## Ga3Al2AsSb4 (space group R3m), -2.4% uniaxial strain along [0001], other dimensions held
DFT (PBEsol) results
lowest zone-center optical phonon frequency (negative if imaginary): 31.77 1/cm

## MoTa2V3C3 (space group P3m1)
HSE06 hybrid DFT results
average DOS within approximately ±0.2 eV of the Fermi level: 0.335 states/eV per atom